Formula & Space group & Method & Remark & CBM effective mass [m_e] \\
\hline
W$_{2}$CrMoO$_{12}$ & #44 & DFT-PBEsol & doubtful & 8.89 \\